Computed values

* orpiment (arsenic trisulfide): r²SCAN+rVV10 computed band gap 2.08 eV [observed: band gap = 2.6 eV (monoclinic)]
* TiMoBe4C4 (space group P63/mmc): r2SCAN shear modulus 241 GPa, Young's modulus 550 GPa